First-principles data

GeF₂I₂ → GeFI₂ + F (gas phase) / B2GP-PLYP-D3(BJ)//ωB97X-D3(BJ) (remark: not checked against measurements) / bond dissociation energy at 0 K 4.93 eV
MgO [Fm-3m], Cr on Mg's site, in its lowest form at each charge / HSE06 hybrid DFT (remark: the supercell may bias an open shell's anisotropy; not checked against measurements) / transition level above the valence band top at a hydrostatic volume change of -1.5% (+1/0) 4.542 eV / transition level above the valence band top at a hydrostatic volume change of +1.5% (+1/0) 4.420 eV / transition level above the valence band top at -2% biaxial strain in the (001) plane in the most favourable orientation (+1/0) 4.394 eV / transition level above the valence band top at +2% biaxial strain in the (001) plane in the most favourable orientation (+1/0) 4.267 eV / transition level above the valence band top at -1% strain under uniaxial stress along [110] in the most favourable orientation (+1/0) 4.439 eV / transition level above the valence band top at +1% strain under uniaxial stress along [110] in the most favourable orientation (+1/0) 4.389 eV
As-doped Ge (Fd-3m, 3.12 at.% substitutional As, 1.4×10²¹ cm⁻³), periodic dopants in charge state q = 0, undoped lattice parameters from r2SCAN, w/o SOC, CB edge taken as E_c(L) / LAK on r2SCAN geometries (remark: not checked against measurements) / shift of the valence band edge on doping (aligned at the host's cores) -0.114 eV / spectral weight kept by the valence band edge 98 % / share of the valence band edge on As 2.5 % / shift of the conduction band edge on doping (aligned at the host's cores) -0.150 eV / spectral weight kept by the conduction band edge 97 % / share of the conduction band edge on As 3.8 %
GaN, arsenic–arsenic complex (As_N–As_N), charge 0, atom: N with 4 Ga at 1.91 to 1.95 Å, 3.4 Å from the defect / HSE06 ΔSCF on r2SCAN geometries (remark: such values missed their lab check) / core-level N 1s binding-energy shift (relative to the perfect crystal) -0.12 eV
amorphous HfO₂ with 6.7×10¹⁴ OH/cm², reaction Hf(NEtMe)4 → HfC12H32N4(H)* (in which the surface's O-H bond parts, with what it took from the surface in brackets; Hf(NEtMe)4 = tetrakis(ethylmethylamido)hafnium) at a full inhibitor layer of acetic acid (bound by AcOH + OH* → C2H3O2* + H2O; 6.7 per nm²), less one molecule per cell,, 1.19 nm² slab cell, gas phase at 10 Pa / transition-state theory on r2SCAN+rVV10 (remark: not checked against measurements; crowded by its periodic images; one patch of a glass that a learned potential made; the product can fall back, so it assumes a further step that takes 1 s; with estimated vibrations) / log10 of the net rate per site in s⁻¹, ignoring competing reactions (150 °C) -5.7 / log10 of the net rate per site in s⁻¹, ignoring competing reactions (250 °C) -5.9 / log10 of the net rate per site in s⁻¹, ignoring competing reactions (350 °C) -7.2
interstitial H near the interface of amorphous HfO2 on amorphous InGa3Zn2O8, 6.0 Å into the amorphous HfO2 from interface 2, bonded to 1 O at charge +1, bonded to 2 Hf at charge -1, Fermi level at the VBM of amorphous InGa3Zn2O8, against H2 molecules / r2SCAN meta-GGA (remark: one site in one model; not converged with the cell's size; not checked against measurements) / formation energy (charge +1) -2.33 eV
clean Si(100) (p(2×2), buckled dimers), one impact of a neutral 25 eV Ar atom, incident along the normal, on a line that passes 1.31 Å from Si 0.7 Å below the top and 0.90 Å from Si 1.4 Å below the top, slab at 0 K / r2SCAN+rVV10 on r2SCAN geometries (remark: not checked against measurements; one trajectory, not a mean) / lasting energy change (of the relaxed slab and whatever left it, at rest, over the untouched slab and the free projectile) 1.30 eV
gas-phase ion-pair formation e⁻ + SiH2(NMe2) → SiH(NMe2)⁺ + H⁻ + e⁻ / PBE0-D3(BJ)//ωB97X-D3(BJ) (remark: not checked against measurements) / thermochemical threshold energy at 0 K 9.56 eV
thermal ALD of Ir on Ir(111) using CpIr(COD) and N₂H₄, doses: 10 Pa for 2 s then 100 Pa for 10 s, with 5 s purges, cod: 1,5-cyclooctadiene / a mean-field microkinetic model on optB88-vdW//rev-vdW-DF2 (worse than guessing on published processes) (remark: this model missed its lab check; the model has no sink for the precursor's carbon, so any that stays limits growth; no growth of Ir, with solid C favoured; that may be false, as this functional puts deposition too far uphill; the cycles swing, perhaps falsely, and their mean is taken) / net Ir growth per cycle (400 °C) 0.11 atoms/nm²
N_O defect in a-In-Zn-O (In/Zn = 1/2), at an O site with original Zn–O bonds of 1.95 and 2.03 Å and In–O bonds of 2.12 and 2.51 Å / DD-PBE0 (remark: a learned potential made the glass; not checked against measurements, and a related check on crystals missed; one site in one model; includes a lasting rearrangement of the glass) / transition level below conduction band (+1/-1) 0.78 eV / transition level above valence band (+1/-1) 2.13 eV
single Cu adatom on Ta(110) with Au in a quarter of its top layer / transition-state theory on RPBE with r2SCAN+rVV10's prefactor (remark: not checked against measurements; the added element's arrangement is assumed) / rate per path of hopping in the easiest direction (25 °C) 3000 s⁻¹ / rate per path of hopping in the easiest direction (100 °C) 180000 s⁻¹ / rate per path of hopping in the easiest direction (250 °C) 2e+07 s⁻¹ / rate per path of hopping in the easiest direction (400 °C) 2.7e+08 s⁻¹
surface obtained from clean α-MoO₃(010) by exchanging 3.1 O/nm² for 2 F apiece, reaction O(surface) + 2 HF(g) → 2 F(surface) + H2O(g), 1.29 nm² surface cell / (RPA+rSE)@PBEsol//r2SCAN+rVV10 (remark: not checked against measurements; a rebuilt layer, which a real surface needn't reach; rSE may overbind here; the slab may be too thin) / mean reaction energy (from zero up to this coverage) -0.46 eV
gas-phase addition reaction of WO₂Cl₂ with HCHO giving W(HCOO)(OH)Cl₂ / PBE0-D3(BJ)//ωB97X-D3(BJ) (remark: not checked against measurements; strong spin-orbit coupling is left out) / transition-state enthalpy at 298 K (relative to the separated reactants, singlet path, step 2 of 2) 184.5 kJ/mol
the reaction CHNH2* → CHNH* + H* on Ru/Si-terminated CsCl-type RuSi(110) / RPBE//rev-vdW-DF2 / activation barrier from the adsorbed reactant 1.20 eV
NH₂/H-terminated AlN(101̄0) (one NH₂ on each surface Al, one H on each surface N), band of the rock of CH3 bonded to N (the highest in wavenumber of 3 such; 3 modes per cell) at the reacting site after the step N-H* + Hf(NMe2)4 → N-Hf(NMe2)3* + HNMe2, cell area 0.9 nm² / r2SCAN+rVV10 (remark: noisy force constants; the product may have lower forms) / share of the named motion in the band 70 %
parallel-plate capacitor of wurtzite-type GaN(0001) with both Pd(111) plates grounded, t_FE = 8 cation layers, Pd (FCC) strained to match the FE, single domain, abrupt metal/FE interfaces / RPBE on r2SCAN+rVV10 geometries (remark: not checked against measurements) / out-of-plane electric field in the film (negative if it opposes the polarization) -1.2 MV/cm
isolated neutral Mn–Ag atom pair, lowest state found, E(AB) − E(A) − E(B) / scalar-relativistic LDA (remark: not checked against measurements) / interaction energy (0.6 Å apart) 1017.7 eV / interaction energy (0.7 Å apart) 560.1 eV / interaction energy (0.8 Å apart) 325.5 eV / interaction energy (0.9 Å apart) 197.9 eV / interaction energy (1 Å apart) 123.9 eV / interaction energy (1.1 Å apart) 79.20 eV
pre-reactive complex for gas-phase ligand exchange between WCl₆ and AlI₃ to form WCl₅I and AlClI₂, S = 0 / PW6B95-D3(BJ)//ωB97X-D3(BJ) (remark: not checked against measurements) / enthalpy at 298 K relative to the separated reactants -60.2 kJ/mol
the gas-phase dissociative electron attachment e⁻ + Co(SiCl3) → Co + SiCl3⁻ / r2SCAN-D4//ωB97X-D3(BJ) (remark: not checked against measurements) / thermochemical threshold energy at 0 K -0.12 eV
amorphous-phase InGaZnO₄, O atom (neighbours Ga at 1.83 Å (which has 4 O), In at 2.18 Å (6 O), In at 2.21 Å (6 O); 3.71 Å from the defect) at an O vacancy holding one H (charge -1; as H on metal; the missing O was bonded to 1 In and 2 Ga; nearest metals Ga at 1.5 Å, Zn at 1.6 Å, Zn at 2.3 Å, Ga at 2.5 Å and Ga at 3.0 Å) / LAK ΔSCF on r2SCAN geometries (remark: not checked against measurements; a learned potential made the glass; metals trap two of the electrons, and in HSE06 such forms are almost never as stable as charge +1; without the cell's charged background, about 0.2 eV higher per unit of positive charge) / core-level O 1s binding-energy shift (relative to its element's mean in the defect-free film) -0.08 eV
α-cristobalite SiO2(101) with 4.9 single silanols per nm², C atom (in C6H20HfN3O3Sn; bonded to 3 H and N; C-N 1.47 Å; one of 2 alike) of the adsorbed product of the step Sn-O-H* + Hf(NMe2)4 → Sn-O-Hf(NMe2)3* + HNMe2 (earlier: SnCl4 binds at O-H and loses Cl as HCl, then H2O replaces the grafted group's Cl with OH, releasing HCl (three times)), coverage 0.61 per nm² / HSE06 ΔSCF on r2SCAN+rVV10 geometries (remark: not checked against measurements; the product may have lower forms) / core-level C 1s binding-energy shift (relative to C bonded to 3 H and N in gaseous Hf(NMe2)4) 0.66 eV
SO₂ adsorbed on a bare NiAl(110) slab, coverage 1.08 × 10¹⁴ cm⁻², molecular state / rev-vdW-DF2 / shortest bond from adsorbate S to surface Ni 2.17 Å
Ca vacancy on the Ca/Si-terminated (001) surface of CrB-type CaSi, ideal truncation of the bulk crystal / r2SCAN + transition-state theory with r2SCAN vibrations (remark: this method missed its lab check on pure metals' adatoms; its lowest form is Si vacancy plus Si on Ca's site; a lower path may exist; this ideal face wouldn't be stable in equilibrium; uses lower magnetic states in which it wasn't relaxed) / log10 of the defect's own diffusion coefficient in cm²/s at 300 °C (across [100]) -22.7
alpha-Al2O3 [R-3c], Ge on Al's site next to a vacancy of Al, charge +1, spin 3/2, about C3 symmetry, nucleus: Ge with 6 O at 1.86 to 1.94 Å, part of the defect, 3.82 Å from the atom with the most spin / DD-PBE0 on HSE06 geometries (remark: a state with opposed spins is lower; the ground state is unsure) / quadrupole coupling eQVzz/h of ⁷³Ge -6.37 MHz / net spin on the atom (in its Voronoi cell) 0.000 electrons
stepped Rh(211) with one Rh atom at a depth of 0.7 Å replaced by B, B does not stay on-site when relaxed / BEEF-vdW on rescaled rev-vdW-DF2 geometries (remark: the same calculation in rev-vdW-DF2 missed its lab check on pure metals; metastable, as a structure with a displaced host atom lies lower) / substitution energy (B taken from gaseous BH3 minus 3/2 H2, Rh returned to solid Rh) -0.69 eV / segregation energy (from the like site 4.5 Å deep, negative if this site is favored) -0.96 eV
gaseous CI4, name: tetraiodomethane / ωB97M-V//ωB97X-D3(BJ) / vertical ionization energy 9.11 eV
a-InGaZnO (In:Ga:Zn = 2:3:1) with one O atom replaced by F, charge -1, as a fluoride ion, with two electrons trapped near it, with F bonded to Ga at 1.96 Å, In at 2.25 Å / r2SCAN meta-GGA (remark: a learned potential made the glass) / highest harmonic wavenumber of the defect's atoms, with the host held 381 cm-1 / Bader charge of that F -0.82 e
MoOCl₄/Si₃H₈ thermal ALD of Mo₃Si (MoOCl₄ dosed first) on Si-terminated Mo₃Si(110), doses: 10 Pa for 2 s then 100 Pa for 10 s, with 5 s purges / a mean-field microkinetic model on RPBE//rev-vdW-DF2 (worse than guessing on published processes) (remark: this model missed its lab check; some by-products' volatility is assumed; saturation is unsure, as dense layers rebuild the surface; no growth of Mo3Si, with solid SiO2 favoured; that may be false, as this functional puts deposition too far uphill; the amount may depend on the film's assumed reach) / net Mo growth per cycle (100 °C) -0.014 atoms/nm² / net Si growth per cycle (100 °C) 0.00 atoms/nm²
gaseous SnMe3Br, name: bromotrimethyltin / CCSD(T)//ωB97X-D3(BJ) (remark: not checked against measurements) / vertical ionization energy 9.70 eV / adiabatic ionization energy 9.15 eV / adiabatic electron affinity 0.29 eV / anion vertical detachment energy 1.92 eV
HfO₂:Sr (Pca2₁, 3.12% cation-site substitution, 1.56% of O sites vacant for charge balance), film orientation (111), -3% biaxial strain, Hf₃₁SrO₆₃ simulation cell, one quasi-random structure / r2SCAN+rVV10 / mean Bader charge of Sr 1.58 e / mean Bader charge of Hf 2.72 e / mean Bader charge of O -1.36 e
one Pb atom on free-standing monolayer h-BN with a 21.8° tilt boundary of pentagons and heptagons, with B-B bonds, at the transition state for passing through / r2SCAN+rVV10 / deformation energy of the sheet 11.12 eV
amorphous In-Zn-O with In:Zn = 1:3, O atom (bonded to 2 In and 2 Zn; 3.17 Å from the defect) at an O vacancy holding one H (charge -1; as H on metal; the missing O was bonded to 1 In and 3 Zn; nearest metals Zn at 1.5 Å, Zn at 2.0 Å, Zn at 2.1 Å, In at 2.1 Å and In at 3.5 Å) / LAK on r2SCAN geometries (remark: such values missed their lab check; a learned potential made the glass; it may ionize in a larger cell; metals trap two of the electrons, and in HSE06 such forms are almost never as stable as charge +1; the sign means little, as η is near 1) / quadrupole coupling C_Q of ¹⁷O -2.14 MHz